B$_2$O$_3$ (Cc, #9) / derived from r2SCAN and from diffusion Monte Carlo on cohesion (with LDA's fixed nodes) / DMC cohesive energy density: 0.911 eV/Å³
V$_2$Ni$_3$Si (P6$_3$/mmc, #194) / DFT (r2SCAN) / bulk modulus B: 215 GPa
Sn$_3$Se$_5$ (P2$_1$/m, #11) / r2SCAN+rVV10 / volume per atom: 26.8 Å³/atom
K$_4$Ag$_3$SnF$_{14}$ (R$\bar{3}$m, #166) / hybrid DFT (HSE06) / theoretical energy gap: 2.25 eV
NaLiS (P$\bar{6}$2m, #189) / hybrid DFT (HSE06) / theoretical E$_g$^dir: 4.21 eV
Ru$_3$Pt$_3$Ga (P6$_3$/m, #176) / DFT (r2SCAN) / volume per atom: 14.4 Å³/atom
FeCoAl3 (P4mm) / DFT (r2SCAN) (remark: the magnetic order is undecided) / total magnetic moment per atom: 0.02 μB per atom
CuMgMnGaO4 (I-4) / HSEsol / theoretical E$_g$^dir: 1.17 eV / D$_{calc}$: 4.84 g cm⁻³ / energy above the lowest-energy combination of other phases: 158 meV/atom